First-principles data

HSE gives the (110) surface of antifluorite Rb2O (Fm-3m) (ending in Rb2O over Rb2O, from the bulk band edges) an ionization potential of 2.82 eV.